Calculated properties

ωB97M-V//r²SCAN+rVV10 gives the reaction O-H* + (O)2SiCl2* → (O)3SiCl* + HCl (later ligand exchange; following O-H* + SiCl4 → O-SiCl3* + HCl and then O-H* + O-SiCl3* → (O)2SiCl2* + HCl; the grafted Si is bonded to two O of the surface) on OH-terminated amorphous SiO2 (4.1 OH/nm²) (1.45 nm² supercell) (remark: r2SCAN+rVV10 missed its lab check on barriers; a higher saddle may lie on the way; may be largely strain; one patch of a glass that a learned potential made) an E_a of 2.03 eV and a reverse barrier from the adsorbed products of 1.30 eV. HSE06-D3(BJ)//r²SCAN+rVV10 gives the etch step (*Si)3Si• + SF6(g) → (*Si)3SiF + SF5(g) (the dangling bond taking F from SF6) on Si(111), with one F on each top Si atom (1.15 nm² cell) (remark: this method missed its lab check on barriers; semilocal DFT tends to lower or remove radicals' barriers) an activation barrier relative to the adsorbed state of 0.63 eV, an E_TS − E_separated reactants of 0.44 eV, a reverse barrier from the adsorbed products of 1.83 eV and a maximum energy climb along the path through desorption, from any state to a later one of 0.63 eV. rev-vdW-DF2//r²SCAN+rVV10 predicts that the etch step (*Ge)(*Si)GeCl2 + HCl(g) → (*Si)GeCl3 + *GeH (HCl breaking the Ge-Ge back bond; once the site has reacted with 1 Cl2) on Si0.5Ge0.5(100)-2×1 with one Cl saturating the dangling bond of each dimer atom (at the Ge that starts bonded to Cl at 2.18, Cl at 2.27, Si at 2.44 and Ge at 2.52 Å, whose 2.52 Å bond breaks, 1.22 nm² cell) (remark: r2SCAN+rVV10 missed its lab check on barriers; includes the strain of a crowded layer; one random arrangement of the alloy) has an activation barrier relative to the adsorbed reactants of 1.31 eV, an energy of the transition state with respect to the infinitely separated reactants of 1.15 eV, a reverse barrier height of 1.33 eV and an effective barrier (largest energy rise from an earlier to a later state along the pathway) of 1.31 eV.